## amorphous In-Ga mixed oxide with a molar In-to-Ga ratio of 1:2, O atom (of a hydroxyl; neighbours Ga at 1.90 Å (which has 4 O), Ga at 1.95 Å (5 O); H at 1.002 Å; 1.0 Å from the defect) at interstitial H (charge +1; as a hydroxyl; nearest metals Ga at 2.2 Å, Ga at 2.4 Å, Ga at 2.5 Å, In at 2.9 Å and Ga at 3.3 Å), 1 eV broadening, energy scale calibrated to ZnO's measured peak
r2SCAN with a full core hole results
remark: not checked against measurements; a learned potential made the glass
maximum cross-section σ_max of the 1st of 2 O K-edge absorption peaks: 1.20 Mb
oxygen K-edge photoabsorption cross section at peak 2 of 2: 1.08 Mb

## F- and NH-terminated amorphous Si3N4 (4.3 and 4.3 per nm², respectively), Ga atom (bonded to 3 C, and to N of the surface) of intact adsorbed GaMe3, coverage 0.86 per nm²
HSE06 ΔSCF on r2SCAN+rVV10 geometries results
remark: not checked against measurements; one small patch, and a learned potential made the glass; the surface is metastable, as it has a lower form
ΔE_B(Ga 2p3/2) with Ga bonded to 3 C in gas-phase GaMe3 as zero: -2.21 eV

## amorphous Ga-Zn mixed oxide with a molar Ga-to-Zn ratio of 2:1, Zn atom (bonded to 5 O; 2.59 Å from the defect) at interstitial H (charge +1; as a hydroxyl; nearest metals Ga at 2.3 Å, Zn at 2.4 Å, Ga at 2.5 Å, Ga at 2.5 Å and Zn at 2.6 Å)
r²SCAN results
remark: such values missed their lab check; a learned potential made the glass
⁶⁷Zn quadrupole coupling constant (C_Q): 26.0 MHz
EFG tensor asymmetry: 0.37

## organosilicate glass (SiCOH) with CH3/Si = 1/3 (Si30C10O55H30 model), reaction Si-O + H2S → Si-SH + H-O of one molecule with one Si-O bond, lowest found in a search over such bonds
r2SCAN+rVV10 results
remark: barely checked against measurements; the glass is a bond-switching model; probably about 0.2 eV too low, to judge by coupled cluster on molecules
barrier height ΔE‡ relative to the infinitely separated molecule and glass: 1.15 eV

## monoclinic ZrO2 (P21/c), vanadium (V, which isn't a vacancy) on Zr's site, charge -1, spin 1, about C1 symmetry, nucleus: O with 3 Zr at 2.13 to 2.26 Å and 1 V at 2.19 Å, 2.19 Å from the atom with the most spin
PBEsol on HSE06 geometries results
Fermi contact hyperfine coupling a_iso of ¹⁷O: 2.53 MHz
anisotropic part b of the ¹⁷O hyperfine interaction (A∥ = a_iso + 2b): 1.25 MHz
C_Q(¹⁷O): -1.10 MHz
site spin magnetisation (Voronoi-cell integration): 0.017 electrons

## gaseous ZrS2, name: zirconium disulfide
binary-encounter-Bethe (BEB) theory on G0W0 levels//ωB97X-D3(BJ) results
remark: not checked against measurements
total cross section for ionization by electron impact at 10 eV: 0.779 Å²
total cross section for ionization by electron impact at 12 eV: 3.09 Å²
total cross section for ionization by electron impact at 15 eV: 6.13 Å²
total cross section for ionization by electron impact at 20 eV: 9.63 Å²
total cross section for ionization by electron impact at 30 eV: 13.5 Å²
total cross section for ionization by electron impact at 50 eV: 15.3 Å²

## the aqueous cleavage of the Ge-Ge bond of GeH(GeH3)(OH)-GeH3 (a cluster model of germanium) by F⁻ with NH4⁺, 3 further explicit waters, etchant at 1 mol/L, its parts already together, direct path with no adduct
r2SCAN-D4/SMD//B3LYP-D4 results
remark: this method missed its lab check; ωB97M-V's barriers for Ge and SiGe are far above those from measured etch rates
maximum Gibbs energy rise from the reactants or any minimum to a later transition state at 25 °C: 117.1 kJ/mol
log10 of the pseudo-first-order Eyring rate constant per bond in s⁻¹ at 25 °C and 1 mol/L preassociated etchant: -7.7

## free-standing Hf0.5Zr0.5O2 slab (parent phase: monoclinic P21/c, orientation: (001), cation layers: 6), Hf and Zr in alternate planes, 2×1 cell, bare, doped with 1 Ge for Hf per 53 Å² cell, dopants in the middle layers
PBEsol on r2SCAN+rVV10 geometries results
remark: not checked against measurements
energy to incorporate germanium from rutile-structured GeO2 while expelling monoclinic HfO2: 0.553 eV per Ge